Calculated properties

optB86b-vdW predicts that (PI4)(PO2I2) in P1 has a calculated density of 4.04 g cm⁻³ and a formation energy ΔEcp relative to the most competing phases of 128 meV per atom.
r2SCAN+U predicts that Co2(PO4)(OH) (cobalt hydroxyphosphate) in Pnnm has a ΔEf of -1.8 eV/atom.
r²SCAN gives tetragonal perovskite strontium hafnate a magnetic moment per atom of 0.0 Bohr magnetons per atom.
r²SCAN gives Li2Al2SeS3 in Pc a magnetic moment per atom of 0.0 Bohr magnetons per atom.